First-principles data

PET-MAD-S 1.6 (machine-learned potential) run on CsSrBrCl2 (#99) finished: Debye temperature from elastic constants = 157.8 K
MACE-MPA-0 (machine-learned potential) run on Na6CuAgO4 (#148) finished: Debye temperature from elastic constants = 247.1 K
DFT-r2SCAN run on K4SeS (#123) finished: Debye temperature from elastic constants = 212.3 K
DFT-PBE run on Pb6S5Se (#12) finished: Debye temperature from elastic constants = 222.0 K